Compound & Case & Functional & Remark & log10(k_−1/s⁻¹) for the reverse step at 250 °C \\
\hline
bare W(110) & reaction HfCp(OMe)3 → C8H13HfO3* + H* (by C-H scission; HfCp(OMe)3 = (cyclopentadienyl)trimethoxohafnium) at a full inhibitor layer of acetylacetone (enol) (bound by Hacac → C5H7O2* + ½ H2; 2.7 per nm²), less one molecule per cell,, 1.48 nm² cell, gas at 10 Pa & transition-state theory on r2SCAN+rVV10 & not checked against measurements; from a constrained structure, not a true saddle; other bonds change too; with estimated vibrations & -7.1 \\